Computed values

| Compound | Space group | Method | Remark | Result |
|---|---|---|---|---|
| NbIrCoCu | F-43m | vdW-DF2 | - | near-Fermi-level density of states (DOS, window half-width ≈ 0.2 eV) 0.368 states/eV per atom; ⟨v_F⟩ 3.213 10⁵ m/s |
| Au2PbGa2 | P63/mmc | HSE06 hybrid DFT | doubtful | Debye temperature derived from elastic moduli 156.7 K |
| Y3GaO6 | R3 | HSE06 hybrid DFT | - | conduction-band effective mass 0.44 m0 |
| BaLa5Te8 | I-4 | DFT (PBEsol) | - | ΔE_f -1.6 eV/atom |
| CrAl4 | I4/m | DFT (PBEsol) | - | near-Fermi-level density of states (DOS, window half-width ≈ 0.2 eV) 0.465 states/eV per atom; spin polarization P close to the Fermi level -14.82 %; max. atomic spin moment m_s 0.441 μ_B |
| La2Fe17 | R-3m | r2SCAN meta-GGA | doubtful: it includes the strain energy of another functional's geometry | ΔE_f 0.1 eV/atom |
| Mg3Y2CuAu | Amm2 | HSE06 hybrid DFT | - | near-Fermi-level density of states (DOS, window half-width ≈ 0.2 eV) 0.428 states/eV per atom |
| Co2NiCuAl4 | Pmm2 | HSE06 hybrid DFT | - | bulk modulus K 173 GPa |
| Cu2CoAl4 | P4/mmm | WC | - | ΔE_f -0.3 eV/atom |
| W3GeSi5 | I4mm | SevenNet-l3i5 (machine-learned potential) | - | atomic volume 14 Å³/atom |
| PtRu8 | I4/mmm | PET-OMat-S (machine-learned potential) | - | atomic volume 14 Å³/atom |
| MnFeHfSn2 | I-4m2 | DFT-LDA | - | lowest zone-center optical phonon frequency (negative if imaginary) 65.49 cm-1 |